{"compound": "YZr₂Al₆", "space_group": "#191", "method": "MACE-MPA-0 (machine-learned potential)", "remark": "without LO-TO splitting", "ω_max(Γ) [cm^-1]": 433}
{"compound": "2H-BaNiO3", "space_group": "P63/mmc", "method": "r²SCAN", "remark": "without LO-TO splitting", "ω_max(Γ) [cm^-1]": 648}
{"compound": "RbKHgP", "space_group": "P63mc", "system": "on the lattice of RbKNaP", "method": "PET-OMat-S (machine-learned potential)", "remark": "without LO-TO splitting", "ω_max(Γ) [cm^-1]": 142}
{"compound": "InGa₅P₅Sb", "space_group": "#156", "system": "on the lattice of InGa5As5Sb", "method": "GGA-PBEsol", "remark": "without LO-TO splitting", "ω_max(Γ) [cm^-1]": 330}
{"compound": "Rb₂V₂Br₅Cl", "space_group": "#38", "method": "r²SCAN", "remark": "not the ground state; without LO-TO splitting", "ω_max(Γ) [cm^-1]": 293}
{"compound": "Al2CO", "space_group": "I-42d", "method": "GGA-PBEsol", "remark": "without LO-TO splitting", "ω_max(Γ) [cm^-1]": 805}
{"compound": "Al₃P₂As", "space_group": "#119", "system": "-0.5% biaxial strain in the (110) plane", "method": "GGA-PBEsol", "remark": "without LO-TO splitting", "ω_max(Γ) [cm^-1]": 437}
{"compound": "D022 TaNi₃", "method": "EAM (force field)", "remark": "without LO-TO splitting", "ω_max(Γ) [cm^-1]": 293}
{"compound": "Be₅STe₄", "space_group": "#160", "system": "+2% biaxial strain in the (10-10) plane, other dimensions held", "method": "HSE", "remark": "without LO-TO splitting", "ω_max(Γ) [cm^-1]": 570}
{"compound": "palmierite-type Ba₃Nb₂O₈", "system": "-1% biaxial strain in the (10-10) plane", "method": "r²SCAN", "remark": "without LO-TO splitting", "ω_max(Γ) [cm^-1]": 864}
{"compound": "TaNi2Al", "space_group": "Fm-3m", "system": "+1% biaxial strain in the (001) plane", "method": "HSE", "remark": "without LO-TO splitting", "ω_max(Γ) [cm^-1]": 310}
{"compound": "Li₂CdSiSe₂STe", "space_group": "#8", "system": "+1.6% biaxial strain in the (001) plane", "method": "r²SCAN", "remark": "without LO-TO splitting", "ω_max(Γ) [cm^-1]": 484}